Computed values

- HfPd4In3 (space group R-3m): GGA-PBEsol lowest zone-center optical phonon frequency (negative if imaginary) 57.08 cm-1, R(589 nm) 51.83 %, refractive index n (λ = 589 nm) 2.867, absorption index k at 589 nm 2.976, refractive index n (λ = 193 nm) 1.517, absorption index k at 193 nm 2.272
- AgRhSe2 (space group R-3m, No. 166): DFT-LDA lowest zone-center optical phonon frequency (negative if imaginary) 59.84 cm-1
- AuFPbTe (space group P4/nmm, No. 129): SevenNet-l3i5 (machine-learned potential) lowest zone-center optical phonon frequency (negative if imaginary) -42.00 cm-1
- Al4Ni3Pt9 (space group Amm2, No. 38): SevenNet-l3i5 (machine-learned potential) lowest zone-center optical phonon frequency (negative if imaginary) 58.60 cm-1
- C9H3I2NO2S (space group C2/c, No. 15): rVV10 lowest zone-center optical phonon frequency (negative if imaginary) 24.77 cm-1
- KZnInCl6 (space group P312): optPBE-vdW lowest zone-center optical phonon frequency (negative if imaginary) 59.22 cm-1
- LiBi4Sb3O14 (space group C2/c): GGA-PBEsol lowest zone-center optical phonon frequency (negative if imaginary) 48.81 cm-1, average electronic part of the relative permittivity 5.620, isotropically averaged refractive index n(λ → ∞) 2.371
- MgO5Sr4 (space group I4/mmm, No. 139): MACE-MPA-0 (machine-learned potential) lowest zone-center optical phonon frequency (negative if imaginary) -231.7 cm-1